| Crystal | Case | Functional | Result |
|---|---|---|---|
| [Sb(O2)(OH)5]2- in aqueous media | octahedral, singlet, ligand bound by 1 O; ligand, in any protonation state: peroxide | B3LYP-D4/C-PCM with no outer waters | r(O–H) for the most positive H 0.971 Å; zero-point energy correction 183.6 kJ mol⁻¹; coordination number of antimony 6 |
| [NbO(H3SiO4)2(OH)(H2O)2]⁰(aq) | distorted octahedral, singlet, ligand bound by 2 O, protonated at O ×6; ligand, in any protonation state: silicate | B3LYP-D4/C-PCM with no outer waters | r(O–H) for the most positive H 0.971 Å; zero-point energy correction 421.4 kJ mol⁻¹; coordination number of niobium 6 |
| aqueous species Bi(C2H7O7P2)(H2O)7²⁺ | dodecahedral, singlet, ligand bound by 1 phosphoryl O, protonated at alcohol O and phosphoryl O ×3; ligand, in any protonation state: 1-hydroxyethane-1,1-diphosphonate | B3LYP-D4/C-PCM with no outer waters | r(O–H) for the most positive H 0.975 Å; zero-point energy correction 763.0 kJ mol⁻¹; coordination number of bismuth 8 |
| aqueous-phase [Ca(HSO4)(H2O)7]+ | square antiprismatic, singlet, ligand bound by 1 sulfuryl O, protonated at sulfuryl O; ligand, in any protonation state: sulfate | B3LYP-D4/C-PCM with no outer waters | r(O–H) for the most positive H 0.971 Å; zero-point energy correction 513.6 kJ mol⁻¹; coordination number of calcium 8 |